## NdMo<sub>6</sub>Se<sub>4</sub>S<sub>4</sub> (space group R3), NSP calculation
r2SCAN+rVV10 results
density ρ: 6.59 g/cm3
N(E<sub>F</sub>): 0.451 per eV per atom

## Nd<sub>4</sub>InTe<sub>3</sub> (space group I4/mmm)
r2SCAN meta-GGA results
density ρ: 6.88 g/cm3
E<sub>hull</sub> (compound itself excluded from the hull): -5 meV atom⁻¹
N(E<sub>F</sub>): 0.32 per eV per atom

## BaGeO<sub>3</sub> (space group P6<sub>3</sub>/mmc)
r2SCAN meta-GGA results
density ρ: 6.08 g/cm3
E<sub>hull</sub> (compound itself excluded from the hull): 111 meV atom⁻¹
energy of cohesion: 5.28 eV/atom
experimental value: BaGeO3 (hexagonal): density 4.73 g/cm³

## Ba<sub>2</sub>InTaO<sub>6</sub> (space group Fm-3m)
r2SCAN+rVV10 results
density ρ: 7.80 g/cm3
E<sub>hull</sub> (compound itself excluded from the hull): -78 meV atom⁻¹
energy of cohesion: 6.31 eV/atom